With r²SCAN+rVV10, we obtain for P3121 BiPO4(0001) on P63/mmc MoTe2(0001), fit 2 a work of separation of 0.300 J/m², a shortest distance across of 3.09 Å and an interface dipole of 0.448 eV.